Computed values

Li2Fe3N3 [Cmcm]
functional: r2SCAN
magnetization M: 0.0 μB/atom

Ge2Si3Se5 [C2/m]
functional: r²SCAN+rVV10
magnetization M: 0.0 μB/atom

SrYGaTe4 [P2/c]
functional: r2SCAN
magnetization M: 0.0 μB/atom

Li4BeSiO2N2 [Pmmn]
functional: r2SCAN
magnetization M: 0.0 μB/atom